Crystal, Space group, System, Functional, Result
Ag4Ga5Zn2, C2/m, "(110) face, 8.7 Å film", LDA, density of states within about 0.2 eV of the Fermi level 0.284 states/eV per atom
S3Zr2, P-31c, "neutral native Zr interstitial, 40-atom cell", HSE06, density of states within about 0.4 eV of the Fermi level 0.417 states/eV per atom